When RbSnBr3 (space group Pnma) is calculated with HSE06+D3, the calculated least direct gap is 1.56 eV, the calculated band gap with spin-orbit coupling is 1.34 eV, the density is 4.18 g/cm³ and the energy above competing phases is 20 meV/atom.
When AlTaO4 (space group I41md) is calculated with DFT-HSE06, the calculated least direct gap is 4.30 eV and the calculated band gap with spin-orbit coupling is 4.28 eV.
We ran DFT-HSE06 on CrO3 (space group Ama2) and found that its calculated least direct gap is 3.49 eV. When CrO3 (Ama2) is measured, the optical gap is 2.0 eV (crystalline).
We ran DFT-r2SCAN on FeB2 (space group Pnma) and found that its calculated least direct gap is 0.40 eV.
We ran DFT-HSE06 on Hf4O7(CO3) (space group P21) and found that its calculated least direct gap is 5.45 eV.
We ran DFT-HSE06 on NaBa4Sb3 (space group Pnma) and found that its calculated least direct gap is 0.91 eV and its calculated band gap with spin-orbit coupling is 0.73 eV.
We ran DFT-HSE06 on NaPtAsSeS (space group P21) and found that its calculated least direct gap is 2.53 eV.
When K2Zn(N3)N (space group C2/m) is calculated with r2SCAN+rVV10, the calculated least direct gap is 1.66 eV.
We ran DFT-HSE06 on Cs2ZnTiS4 (space group Fddd) and found that its calculated least direct gap is 3.50 eV and its calculated band gap with spin-orbit coupling is 3.40 eV.
When CeTe2O6 (space group Pbcn) is calculated with DFT-HSE06, the calculated least direct gap is 2.58 eV and the calculated band gap with spin-orbit coupling is 2.35 eV.
We ran DFT-HSE06 on La3Si6N11 (space group P4bm) and found that its calculated least direct gap is 4.28 eV and its calculated band gap with spin-orbit coupling is 4.28 eV.
When Zr3SiO8 (space group I-42m) is calculated with DFT-HSE06, the calculated least direct gap is 5.86 eV and the calculated band gap with spin-orbit coupling is 5.65 eV.